Simulation summary

1. SnSi4Ge2C3 (space group Cm): HISS enthalpy of mixing ΔH_mix from the Imm2 end members SnSi4Ge5 and SnSi4C5 344.6 meV/atom